DFT results

Si_Hf near the o-Hf0.5Zr0.5O2(100)/a-SiO2 interface, 4.5 Å into the orthorhombic Hf0.5Zr0.5O2 from interface 1, at a site bonded to 7 O; TASK (remark: one site in one model; the same calculation in HSE06 missed its lab check); E(0/-2) − E_v, orthorhombic Hf0.5Zr0.5O2: 4.76 eV
O vacancy near the interface of orthorhombic Hf0.5Zr0.5O2(100) on amorphous Al2O3, 5.9 Å into the orthorhombic Hf0.5Zr0.5O2 from interface 1, at a site bonded to 1 Hf + 2 Zr; HISS (remark: one site in one model; a metastable level in HSE06; the same calculation in HSE06 missed its lab check); E(+1/0) − E_v, orthorhombic Hf0.5Zr0.5O2: 4.79 eV; E(0/-1) − E_v, orthorhombic Hf0.5Zr0.5O2: 5.84 eV; E(-1/-2) − E_v, orthorhombic Hf0.5Zr0.5O2: 5.78 eV